Computed values

## Hf₂Ni₄ZnGa intermetallic in No. 164, uniaxial strain ∥ [11̄00]: +1.6%
DFT (r2SCAN) results
density of states within about 0.2 eV of the Fermi energy: 0.611 states/eV per atom
energy relative to the unstrained structure: 1.772 meV atom⁻¹
uniaxial stress (+ tensile, − compressive): 2.593 GPa

## MgZrZn intermetallic in No. 129
hybrid DFT (HSE06) results
density of states within about 0.2 eV of the Fermi energy: 0.484 states/eV per atom
E_VRH: 98.85 GPa
single-crystal elastic constant C11: 113.5 GPa
single-crystal elastic constant C12: 31.21 GPa
single-crystal elastic constant C13: 52.81 GPa
single-crystal elastic constant C33: 83.56 GPa